Simulation summary

When charge-compensated Al-doped tetragonal Hf₀.₂₅Zr₀.₇₅O₂ (P42/nmc) with Al on 6.25% of cation sites and vacancies on 1.56% of O sites (stress-free, Zr₂₃Hf₇Al₂O₆₃ SQS supercell, one configuration) is calculated with HSE06 hybrid DFT (remark: not checked against measurements), the shortest edge of the pseudocubic cell is 5.057 Å, the middle edge of the pseudocubic cell is 5.057 Å and the longest edge of the pseudocubic cell is 5.197 Å. We ran r2SCAN+rVV10 on tetragonal (P42/nmc) Hf₀.₅Zr₀.₅O₂ co-doped with 6.25 at.% Y and 6.25 at.% P (cation basis) (stress-free, Hf₁₄Zr₁₄Y₂P₂O₆₄ SQS supercell, one configuration) (remark: not checked against measurements; the tetragonal cell is distorted, and is tetragonal only on average) and found that its shortest edge of the pseudocubic cell is 5.075 Å, its middle edge of the pseudocubic cell is 5.106 Å and its longest edge of the pseudocubic cell is 5.190 Å. When polar orthorhombic HfO₂ (space group Pca2_1) with 6.25% of the cations replaced by Al and 6.25% by Nb (on a (001) polar-phase template at +2% epitaxial strain, in its own energetically favored orientation, one Hf₂₈Al₂Nb₂O₆₄ quasirandom configuration) is calculated with r2SCAN+rVV10 (remark: not checked against measurements), the shortest edge of the pseudocubic cell is 4.933 Å, the middle edge of the pseudocubic cell is 5.079 Å and the longest edge of the pseudocubic cell is 5.339 Å. We ran GGA-PBEsol on monoclinic P21/c Hf₀.₅Zr₀.₅O₂ with 18.8% cation-site Ho doping and 4.69% of O sites vacant for charge compensation (stress-free, Hf₁₃Zr₁₃Ho₆O₆₁ SQS supercell, one configuration) (remark: not checked against measurements) and found that its shortest edge of the pseudocubic cell is 5.183 Å, its middle edge of the pseudocubic cell is 5.212 Å and its longest edge of the pseudocubic cell is 5.324 Å. When tetragonal (P42/nmc) HfO₂ co-doped with 3.12 at.% Ca and 3.12 at.% Mo (cation basis) (stress-free, Hf₃₀CaMoO₆₄ SQS supercell, one configuration) is calculated with GGA-PBEsol (remark: not checked against measurements), the shortest edge of the pseudocubic cell is 5.062 Å, the middle edge of the pseudocubic cell is 5.065 Å and the longest edge of the pseudocubic cell is 5.179 Å. We ran r2SCAN meta-GGA on Be:Hf₀.₅Zr₀.₅O₂ in the antipolar Pbca phase, 3.12 cation% Be, with compensating V_O on 1.56% of O sites (on a (001) polar-phase template at 0% epitaxial strain, in its own energetically favored orientation, one Zr₁₆Hf₁₅BeO₆₃ quasirandom configuration) (remark: not checked against measurements) and found that its shortest edge of the pseudocubic cell is 5.028 Å, its middle edge of the pseudocubic cell is 5.049 Å and its longest edge of the pseudocubic cell is 5.261 Å. When the antipolar Pbca phase of Hf₀.₅Zr₀.₅O₂ with 12.5% Ce substitution on the cation sublattice (on a (111) polar-phase template at 0% epitaxial strain, in its own energetically favored orientation, one Hf₁₄Zr₁₄Ce₄O₆₄ quasirandom configuration) is calculated with DFT-LDA (remark: not checked against measurements), the shortest edge of the pseudocubic cell is 5.043 Å, the middle edge of the pseudocubic cell is 5.078 Å and the longest edge of the pseudocubic cell is 5.223 Å. We ran r2SCAN meta-GGA on HfO₂:Sn (Pca2₁, Sn on 6.25% of cation sites) (on a (111) polar-phase template at 0% epitaxial strain, in its own energetically favored orientation, one Hf₃₀Sn₂O₆₄ quasirandom configuration) (remark: not checked against measurements) and found that its shortest edge of the pseudocubic cell is 5.024 Å, its middle edge of the pseudocubic cell is 5.059 Å and its longest edge of the pseudocubic cell is 5.257 Å. We ran r2SCAN+rVV10 on monoclinic (P21/c) Hf0.5Zr0.5O2 with Zn on 3.12% of the cation sites and compensating vacancies on 1.56% of the O sites (clamped to the polar phase's (111) plane at +2% biaxial strain, in its own lowest orientation, one quasi-random Zr16Hf15ZnO63 cell) (remark: not checked against measurements) and found that its shortest edge of the pseudocubic cell is 4.961 Å, its middle edge of the pseudocubic cell is 5.113 Å and its longest edge of the pseudocubic cell is 5.318 Å. We ran GGA-PBEsol on Ta,N-codoped monoclinic Hf₀.₅Zr₀.₅O₂ (P21/c) with Ta on 12.5% of cation sites and N on 6.25% of anion sites (stress-free, Hf₁₄Zr₁₄Ta₄O₆₀N₄ SQS supercell, one configuration) (remark: not checked against measurements) and found that its shortest edge of the pseudocubic cell is 5.096 Å, its middle edge of the pseudocubic cell is 5.167 Å and its longest edge of the pseudocubic cell is 5.281 Å. When vacancy-compensated, anion-doped Pca2₁ Hf₀.₅Zr₀.₅O₂ with N on 3.12% of anion sites and 1.56% of O sites empty (on a (111) polar-phase template at +2% epitaxial strain, in its own energetically favored orientation, one Hf₁₆Zr₁₆O₆₁N₂ quasirandom configuration) is calculated with r2SCAN meta-GGA (remark: not checked against measurements), the shortest edge of the pseudocubic cell is 5.096 Å, the middle edge of the pseudocubic cell is 5.123 Å and the longest edge of the pseudocubic cell is 5.319 Å. When Sc,H-codoped t-Hf₀.₅Zr₀.₅O₂ (P42/nmc) with 3.12% Sc on the cation sublattice and 1.56% H on the anion sublattice (stress-free, Zr₁₆Hf₁₅ScO₆₃H SQS supercell, one configuration) is calculated with GGA-PBEsol (remark: not checked against measurements), the shortest edge of the pseudocubic cell is 5.055 Å, the middle edge of the pseudocubic cell is 5.055 Å and the longest edge of the pseudocubic cell is 5.165 Å. We ran DFT-LDA on antipolar orthorhombic Pbca ZrO₂ with cation fractions of 6.25% barium and 12.5% niobium (stress-free, Zr₂₆Nb₄Ba₂O₆₄ SQS supercell, one configuration) (remark: not checked against measurements) and found that its shortest edge of the pseudocubic cell is 5.015 Å, its middle edge of the pseudocubic cell is 5.058 Å and its longest edge of the pseudocubic cell is 5.237 Å. When tetragonal (P42/nmc) ZrO2 with Sr on 3.12% of the cation sites and Nb on 6.25% of the cation sites (stress-free, one quasi-random Zr29Nb2SrO64 cell) is calculated with r2SCAN+rVV10 (remark: not checked against measurements), the shortest edge of the pseudocubic cell is 5.087 Å, the middle edge of the pseudocubic cell is 5.107 Å and the longest edge of the pseudocubic cell is 5.198 Å. We ran DFT-LDA on antipolar o-HfO₂ (Pbca) doped with 6.25 cat.% Sc and with H on 3.12% of the anion sites (stress-free, Hf₃₀Sc₂O₆₂H₂ SQS supercell, one configuration) (remark: not checked against measurements) and found that its shortest edge of the pseudocubic cell is 4.946 Å, its middle edge of the pseudocubic cell is 5.004 Å and its longest edge of the pseudocubic cell is 5.167 Å. When the antipolar Pbca phase of Hf₀.₅Zr₀.₅O₂ with 12.5% Ti substitution on the cation sublattice (on a (001) polar-phase template at 0% epitaxial strain, in its own energetically favored orientation, one Hf₁₄Zr₁₄Ti₄O₆₄ quasirandom configuration) is calculated with DFT-LDA (remark: not checked against measurements), the shortest edge of the pseudocubic cell is 4.931 Å, the middle edge of the pseudocubic cell is 4.953 Å and the longest edge of the pseudocubic cell is 5.171 Å. We ran r2SCAN meta-GGA on antipolar orthorhombic (Pbca) ZrO2 with Mg on 6.25% of the cation sites and compensating vacancies on 3.12% of the O sites (clamped to the polar phase's (111) plane at -2% biaxial strain, in its own lowest orientation, one quasi-random Zr30Mg2O62 cell) (remark: not checked against measurements) and found that its shortest edge of the pseudocubic cell is 5.038 Å, its middle edge of the pseudocubic cell is 5.098 Å and its longest edge of the pseudocubic cell is 5.204 Å. We ran r2SCAN meta-GGA on Sr-Ta co-doped m-ZrO₂ (P21/c), 6.25 cat% Sr and 12.5 cat% Ta (stress-free, Zr₂₆Ta₄Sr₂O₆₄ SQS supercell, one configuration) (remark: not checked against measurements) and found that its shortest edge of the pseudocubic cell is 5.170 Å, its middle edge of the pseudocubic cell is 5.235 Å and its longest edge of the pseudocubic cell is 5.328 Å. We ran r2SCAN meta-GGA on Sc-doped polar orthorhombic Hf₀.₅Zr₀.₅O₂ (Pca2₁) with Sc on 12.5% of cation sites and charge-compensating vacancies on 3.12% of O sites (on a (001) polar-phase template at +2% epitaxial strain, in its own energetically favored orientation, one Hf₁₄Zr₁₄Sc₄O₆₂ quasirandom configuration) (remark: not checked against measurements) and found that its shortest edge of the pseudocubic cell is 5.003 Å, its middle edge of the pseudocubic cell is 5.155 Å and its longest edge of the pseudocubic cell is 5.339 Å. When La-W co-doped m-Hf₀.₅Zr₀.₅O₂ (P21/c), 6.25 cat% La and 3.12 cat% W (stress-free, Zr₁₅Hf₁₄La₂WO₆₄ SQS supercell, one configuration) is calculated with GGA-PBEsol (remark: not checked against measurements), the shortest edge of the pseudocubic cell is 5.151 Å, the middle edge of the pseudocubic cell is 5.222 Å and the longest edge of the pseudocubic cell is 5.315 Å. We ran DFT-LDA on La-doped polar orthorhombic HfO₂ (Pca2₁) with La on 6.25% of cation sites and charge-compensating vacancies on 1.56% of O sites (on a (111) polar-phase template at -2% epitaxial strain, in its own energetically favored orientation, one Hf₃₀La₂O₆₃ quasirandom configuration) (remark: not checked against measurements) and found that its shortest edge of the pseudocubic cell is 4.986 Å, its middle edge of the pseudocubic cell is 5.020 Å and its longest edge of the pseudocubic cell is 5.168 Å. When antipolar orthorhombic Pbca ZrO₂ with cation fractions of 6.25% barium and 6.25% tungsten (stress-free, Zr₂₈Ba₂W₂O₆₄ SQS supercell, one configuration) is calculated with GGA-PBEsol (remark: not checked against measurements), the shortest edge of the pseudocubic cell is 5.076 Å, the middle edge of the pseudocubic cell is 5.120 Å and the longest edge of the pseudocubic cell is 5.267 Å. We ran GGA-PBEsol on tetragonal (P42/nmc) ZrO2 with Al on 3.12% of the cation sites and H on 1.56% of the anion sites (stress-free, one quasi-random Zr31AlO63H cell) (remark: not checked against measurements) and found that its shortest edge of the pseudocubic cell is 5.058 Å, its middle edge of the pseudocubic cell is 5.058 Å and its longest edge of the pseudocubic cell is 5.167 Å. We ran r2SCAN+rVV10 on tetragonal (P42/nmc) Hf₀.₅Zr₀.₅O₂ co-doped with 6.25 at.% Si and 6.25 at.% Ce (cation basis) (stress-free, Hf₁₄Zr₁₄Si₂Ce₂O₆₄ SQS supercell, one configuration) (remark: not checked against measurements; the tetragonal cell is distorted, and is tetragonal only on average) and found that its shortest edge of the pseudocubic cell is 5.059 Å, its middle edge of the pseudocubic cell is 5.085 Å and its longest edge of the pseudocubic cell is 5.256 Å.